Task: estimate the r2SCAN result for the (010) surface of Zr2VCN2 in Imm2 (6.7 Å film).
Answer: magnetic moment 0.10 Bohr magnetons per atom

Q: What does PET-OMat-S (machine-learned potential) give for Ru substituting for Mg in MgO2 in Pa-3 (1 in 8)?
A: The substitutional energy is 4.02 eV.

Q: What does HSE06 give for rhombohedral Ba$_2$RhCu$_2$ in R-3m?
A: The average DOS within approximately ±0.4 eV of the Fermi level is 0.576 states/eV per atom.

Q: What does PBEsol give for In$_\text{Au}$ in rhombohedral Ba$_2$MgAu$_6$Si in R-3m (1 in 18)?
A: The average DOS within approximately ±0.4 eV of the Fermi level is 0.429 states/eV per atom.